| crystal | system | theory | remark | excess energy per surface area (mean of both faces, relative to the crystal) [J/m²] | energy relative to the bulk monoclinic (P21/c) phase [meV per cation] |
|---|---|---|---|---|---|
| freestanding Hf$_{0.5}$Zr$_{0.5}$O$_{2}$ membrane with (011) faces and 10 cation layers, derived from the polar oIII polymorph (Pca2_1) | polar axis c, Hf and Zr in alternate planes, bare | one-shot HSE06 on r²SCAN+rVV10 orbitals and geometries | not checked against measurements; includes the effect of the field from its faces' net charge; it may have no barrier to the lower form; only metastable | 1.807 | 488.8 |
| freestanding ZrO$_{2}$ membrane with (001) faces and 8 cation layers, derived from the polar oIII polymorph (Pca2_1) | polar axis c, bare, faces named by its polarization as cut | one-shot HSE06 on r²SCAN+rVV10 orbitals and geometries | not checked against measurements; the film left that phase as it relaxed, and what it became depends on the search | 1.334 | 340.2 |
| freestanding HfO$_{2}$ membrane with (111) faces and 8 cation layers, derived from the polar oIII polymorph (Pca2_1) | polar axis c, in-plane lattice relaxed, with areas as cut, bare | one-shot HSE06 on r²SCAN+rVV10 orbitals and geometries | not checked against measurements; includes the effect of the field from its faces' net charge | 1.445 | 325.0 |